formula  case  functional  remark  mean energy of the third-lowest majority-spin W d level in the conduction band (above the valence band edge) [eV]  bottom of the third-lowest majority-spin W d level in the conduction band (above the valence band edge) [eV]  top of the third-lowest majority-spin W d level in the conduction band (above the valence band edge) [eV]  filling of the third-lowest majority-spin W d level in the conduction band [%]  share on W of the third-lowest majority-spin W d level in the conduction band [%]
Zn$_{2}$SnO$_{4}$ (P$_{4122}$) with a 6.25% W fraction on the Sn sublattice (7.7×10²⁰ cm⁻³)  neutral dopants on a regular lattice, r2SCAN cell of the dopant-free crystal, SOC off  DFT (r2SCAN)  not checked against measurements; dopant states pin the Fermi level, so the carrier count is an estimate  3.05  2.98  3.11  0.0  70